When a (100)-oriented PVO4 surface (I-4, #82) (d_slab = 7.9 Å) is calculated with DFT (PBE), the ionisation energy is 6.7 eV.

We ran HSE06 hybrid DFT on a (11-20)-oriented CuPt-ordered Ga0.5Al0.5As surface (d_slab = 4.0 Å) and found that its ionisation energy is 5.9 eV.

We ran DFT-LDA on a 2D form of ZnPS3 (C2/m, #12) (number of layers: 1) and found that its ionisation energy is 6.2 eV.

When a sheet of W2S3Se (Cm) (2 layers) is calculated with rev-vdW-DF2 (remark: doubtful), the ionisation energy is 4.8 eV.